Formula & System & Theory & Remark & Infrared band strength per cell for out-of-plane polarisation [km/mol] \\
\hline
(101)-oriented alpha-cristobalite SiO2 with 4.9 Q3 Si-OH surface sites per nm² & band of the O-H stretch of hydrogen-bonded OH bonded to Si (one mode per cell) at the reacting site before the step O-HfCl(OH)2* + H2O → O-Hf(OH)3* + HCl (earlier: HfCl4 binds at O-H and loses Cl as HCl, then H2O replaces the grafted group's Cl with OH, releasing HCl (twice)), in-plane cell area of 1.6 nm² & DFT-PBEsol & not checked against measurements & 230 \\